amorphous Si₀.₁₂Te₀.₂₉S₀.₅₉; r2SCAN with HSE06's shift (remark: a learned potential made the glass; this method failed a lab check: Tauc gap, between like materials); calculated Tauc bandgap Eg: 0.983 eV
amorphous In₀.₅₆Sn₀.₂₆Si₀.₁₈O₁.₇₂; r2SCAN with HSE06's shift (remark: a learned potential made the glass); calculated Tauc bandgap Eg: 2.63 eV; index of refraction at 633 nm: 1.975
amorphous Zr46Si34Hf20 oxide; r2SCAN with HSE06's shift (remark: a learned potential made the glass); calculated Tauc bandgap Eg: 5.45 eV; index of refraction at 633 nm: 1.932
amorphous Hf₀.₇₄Ta₀.₁₄Ti₀.₁₂O₂.₀₇; r2SCAN with HSE06's shift (remark: a learned potential made the glass); calculated Tauc bandgap Eg: 4.58 eV; index of refraction at 633 nm: 2.121
amorphous Sb40S30Se30; r2SCAN with HSE06's shift (remark: a learned potential made the glass; this method failed a lab check: Tauc gap, between like materials); calculated Tauc bandgap Eg: 1.59 eV
amorphous SiZrLaOxNy (Si:Zr:La = 66:19:15, O:N = 84:16); r2SCAN with HSE06's shift (remark: a learned potential made the glass); calculated Tauc bandgap Eg: 4.77 eV; index of refraction at 633 nm: 1.820
amorphous Si₀.₁Te₀.₅₈S₀.₃₂; r2SCAN with HSE06's shift (remark: a learned potential made the glass; this method failed a lab check: Tauc gap, between like materials); calculated Tauc bandgap Eg: 0.793 eV
amorphous AlLaOxNy (Al:La = 63:37, O:N = 68:32); r2SCAN with HSE06's shift (remark: a learned potential made the glass); calculated Tauc bandgap Eg: 3.90 eV; index of refraction at 633 nm: 2.028
amorphous AlZrHfOxNy (Al:Zr:Hf = 57:22:21, O:N = 67:33); r2SCAN with HSE06's shift (remark: a learned potential made the glass); calculated Tauc bandgap Eg: 3.89 eV; index of refraction at 633 nm: 2.102
amorphous Sn₀.₅₅In₀.₁₉Si₀.₁₈Zn₀.₀₈O₁.₈₂₅; r2SCAN with HSE06's shift (remark: a learned potential made the glass); calculated Tauc bandgap Eg: 2.67 eV; index of refraction at 633 nm: 1.968
amorphous Hf58La28Si8Ba6 oxynitride with 14% N; r2SCAN with HSE06's shift (remark: a learned potential made the glass); calculated Tauc bandgap Eg: 4.14 eV; index of refraction at 633 nm: 2.100
amorphous Zr50Ti35Ba15 oxide; r2SCAN with HSE06's shift (remark: a learned potential made the glass); calculated Tauc bandgap Eg: 4.39 eV; index of refraction at 633 nm: 2.149